DFT results

a-Al2O3-coated a-InGaZnO4, model's 8 In atoms bonded to six O in the amorphous InGaZnO4 in a stack; PBEsol on HSE06 geometries (remark: atoms' shifts narrowly missed their lab check; one small model of the interface); mean initial-state In 3d binding-energy shift (relative to the mean line inside the amorphous InGaZnO4): -0.14 eV; lowest initial-state In 3d binding-energy shift (relative to the mean line inside the amorphous InGaZnO4): -0.43 eV; highest initial-state In 3d binding-energy shift (relative to the mean line inside the amorphous InGaZnO4): 0.22 eV
amorphous InGaZnO4 capped with amorphous SiO2 (model no. 2), model's 11 In atoms bonded to five O in the amorphous InGaZnO4 in a stack; PBEsol on HSE06 geometries (remark: atoms' shifts narrowly missed their lab check; one small model of the interface); mean initial-state In 3d binding-energy shift (relative to the mean line inside the amorphous InGaZnO4): 0.08 eV; lowest initial-state In 3d binding-energy shift (relative to the mean line inside the amorphous InGaZnO4): -0.17 eV; highest initial-state In 3d binding-energy shift (relative to the mean line inside the amorphous InGaZnO4): 0.74 eV
pseudomorphic In0.5Al0.5As layer on an In0.5Ga0.5As(001) substrate, model's 24 In atoms bonded to four As in the In0.5Ga0.5As in a stack; PBEsol on HSE06 geometries (remark: atoms' shifts narrowly missed their lab check; one small model of the interface; the alloy is an ordered stand-in); mean initial-state In 3d binding-energy shift (relative to the mean line inside the In0.5Ga0.5As): 0.00 eV; lowest initial-state In 3d binding-energy shift (relative to the mean line inside the In0.5Ga0.5As): 0.00 eV; highest initial-state In 3d binding-energy shift (relative to the mean line inside the In0.5Ga0.5As): 0.01 eV
In-terminated InAs(001) capped with Al2O3, model's 11 In atoms bonded to two As and two O in the InAs in a stack; PBEsol on HSE06 geometries (remark: atoms' shifts narrowly missed their lab check; one small model of the interface); mean initial-state In 3d binding-energy shift (relative to the mean line inside the InAs): -0.29 eV; lowest initial-state In 3d binding-energy shift (relative to the mean line inside the InAs): -0.84 eV; highest initial-state In 3d binding-energy shift (relative to the mean line inside the InAs): 0.15 eV
a-HfO2-coated a-InGa3Zn2O8, model's 5 In atoms bonded to six O in the amorphous InGa3Zn2O8 in a stack; PBEsol on HSE06 geometries (remark: atoms' shifts narrowly missed their lab check; one small model of the interface); mean initial-state In 3d binding-energy shift (relative to the mean line inside the amorphous InGa3Zn2O8): -0.03 eV; lowest initial-state In 3d binding-energy shift (relative to the mean line inside the amorphous InGa3Zn2O8): -0.25 eV; highest initial-state In 3d binding-energy shift (relative to the mean line inside the amorphous InGa3Zn2O8): 0.26 eV
amorphous Al2O3 on amorphous In3GaZn2O8, model's 13 In atoms bonded to six O in the amorphous In3GaZn2O8 in a stack; PBEsol on HSE06 geometries (remark: atoms' shifts narrowly missed their lab check; one small model of the interface); mean initial-state In 3d binding-energy shift (relative to the mean line inside the amorphous In3GaZn2O8): -0.09 eV; lowest initial-state In 3d binding-energy shift (relative to the mean line inside the amorphous In3GaZn2O8): -0.39 eV; highest initial-state In 3d binding-energy shift (relative to the mean line inside the amorphous In3GaZn2O8): 0.13 eV
Al2O3 on In-terminated InP(001), model's 2 In atoms bonded to two P, one H and one O in the InP in a stack; PBEsol on HSE06 geometries (remark: atoms' shifts narrowly missed their lab check; one small model of the interface); mean initial-state In 3d binding-energy shift (relative to the mean line inside the InP): -0.49 eV; lowest initial-state In 3d binding-energy shift (relative to the mean line inside the InP): -0.66 eV; highest initial-state In 3d binding-energy shift (relative to the mean line inside the InP): -0.33 eV
a-Al2O3-coated a-InGa3Zn2O8, model's 5 In atoms bonded to six O in the amorphous InGa3Zn2O8 in a stack; PBEsol on HSE06 geometries (remark: atoms' shifts narrowly missed their lab check; one small model of the interface); mean initial-state In 3d binding-energy shift (relative to the mean line inside the amorphous InGa3Zn2O8): -0.06 eV; lowest initial-state In 3d binding-energy shift (relative to the mean line inside the amorphous InGa3Zn2O8): -0.36 eV; highest initial-state In 3d binding-energy shift (relative to the mean line inside the amorphous InGa3Zn2O8): 0.32 eV